First-principles data

Formula & Space group & System & Theory & Remark & Result \\
\hline
HfCl4 & P2/c, #13 & -2% biaxial strain in the (001) plane & rev-vdW-DF2 & doubtful & hole mass (harmonic mean over directions) 1.602 m_e \\
C18H8N4O2 & C2/m, #12 & at 4 GPa & r2SCAN+D4 & - & hole mass (harmonic mean over directions) 1.621 m_e \\
PbCd4Se5 & Imm2, #44 & -4.5% uniaxial strain along [001], other dimensions held & DFT (PBEsol) & doubtful & hole mass (harmonic mean over directions) 4.466 m_e \\
CsAuHgO2 & Cmme, #67 & - & MGGAC & - & hole mass (harmonic mean over directions) 0.938 m_e \\
CsCrTe2 & R3m, #160 & +1% biaxial strain in the (0001) plane, other dimensions held & r2SCAN meta-GGA & - & hole mass (harmonic mean over directions) 0.696 m_e; largest spin moment on one atom 3.433 μB; energy relative to the unstrained cell 1.518 meV/atom; mean in-plane stress, positive in tension 0.761 GPa \\
CClN & Imm2, #44 & - & DFT-LDA & - & hole mass (harmonic mean over directions) 1.292 m_e \\
Ca3Sc4O9 & R3, #146 & - & HSE06 hybrid DFT & doubtful & hole mass (harmonic mean over directions) 1.252 m_e \\
Rb2PdH6 & Fm-3m, #225 & +1% biaxial strain in the (001) plane, other dimensions held & LDA+SOC & doubtful & hole mass (harmonic mean over directions) 1.995 m_e \\
NaGaW2O8 & P-3m1, #164 & - & DFT (PBEsol) & doubtful & hole mass (harmonic mean over directions) 2.697 m_e \\
Ga2SeSTe & Cc, #9 & - & mTASK & doubtful & hole mass (harmonic mean over directions) 0.705 m_e \\
GeS2 & P42/nmc, #137 & at 4 GPa & PBEsol+D3(BJ) & doubtful & hole mass (harmonic mean over directions) 0.975 m_e \\
Al2NbVO8 & Pmma, #51 & +1.2% biaxial strain in the (001) plane & r2SCAN meta-GGA & - & hole mass (harmonic mean over directions) 1.550 m_e \\
W2RuCo2Si4 & P3m1, #156 & - & r2SCAN+rVV10 & doubtful: the gap is so narrow that the bands may be inverted & hole mass (harmonic mean over directions) 0.993 m_e \\
KSrSb & P63/mmc, #194 & - & DFT (PBEsol) & - & hole mass (harmonic mean over directions) 0.138 m_e; shear modulus (Hill average) 17.62 GPa; Young's modulus (Hill average) 43.42 GPa; elastic constant C11 52.34 GPa; elastic constant C12 22.76 GPa \\
GaSCl & Amm2 & +0.75% biaxial strain in the (001) plane & r2SCAN+D3(BJ) & - & hole mass (harmonic mean over directions) 1.696 m_e; energy relative to the unstrained cell 0.486 meV/atom; mean in-plane stress, positive in tension 0.582 GPa \\
CH7N7O4 & Pc, #7 & -2% biaxial strain in the (001) plane & DFT-LDA & doubtful & hole mass (harmonic mean over directions) 3.818 m_e \\
GaAl2P3 & Cc, #9 & +2% uniaxial strain along [100], other dimensions held & EV93 & - & hole mass (harmonic mean over directions) 0.349 m_e \\
CCl3F & Pnma, #62 & at 6 GPa & r2SCAN+D3(BJ) & doubtful & hole mass (harmonic mean over directions) 3.363 m_e \\
KCrTeO6 & P312, #149 & at 5 GPa & LAK & - & hole mass (harmonic mean over directions) 2.365 m_e; largest spin moment on one atom 1.210 μB \\
alpha-Mg2C3 & - & +2% biaxial strain in the (001) plane, other dimensions held & r2SCAN meta-GGA & doubtful & hole mass (harmonic mean over directions) 1.239 m_e \\
RaAgSF & P4/nmm & +3% uniaxial strain along [001] & r2SCAN meta-GGA & - & hole mass (harmonic mean over directions) 0.826 m_e; energy relative to the unstrained cell 2.322 meV/atom; uniaxial stress, positive in tension 1.236 GPa \\
Rb2InBiCl6 & R3, #146 & - & mBJ & - & hole mass (harmonic mean over directions) 0.441 m_e \\
Mg3Cd3S4Se2 & P3m1, #156 & -3% biaxial strain in the (0001) plane & PBEsol+D3 & - & hole mass (harmonic mean over directions) 0.451 m_e \\
Sc2Al2B3N7 & Imm2 & on the lattice of Ga2Al2B3N7 & r2SCAN+rVV10 & doubtful & hole mass (harmonic mean over directions) 1.738 m_e \\
MgHgZnTe3 & Imm2, #44 & +5.4% shear strain between [010] and [001] & TPSS & - & hole mass (harmonic mean over directions) 0.218 m_e \\
CsNaBi2Ti4O12 & Amm2 & -0.5% biaxial strain in the (001) plane & DFT (PBEsol) & doubtful & hole mass (harmonic mean over directions) 1.484 m_e \\
Cd5HgSTe5 & Pmm2, #25 & - & r2SCAN meta-GGA & - & hole mass (harmonic mean over directions) 0.183 m_e; median energy of the optical transitions 4.373 eV \\
C16H12O2Se9 & P-1, #2 & - & r2SCAN+D3(BJ) & - & hole mass (harmonic mean over directions) 1.939 m_e \\
ordered CuIn0.5Al0.5O2 & P2/m, #10 & +1% biaxial strain in the (100) plane & r2SCAN+D4 & doubtful & hole mass (harmonic mean over directions) 1.202 m_e \\
KTlInF7 & Imma, #74 & Imm2 order with 0% unlike pairs & DFT (PBEsol) & doubtful & hole mass (harmonic mean over directions) 3.816 m_e \\
Ca3Nb2O8 & R-3m, #166 & - & optB88-vdW & doubtful & hole mass (harmonic mean over directions) 1.883 m_e \\
NaAg3C4N4S4 & P1 & - & r2SCAN meta-GGA & doubtful & hole mass (harmonic mean over directions) 2.003 m_e \\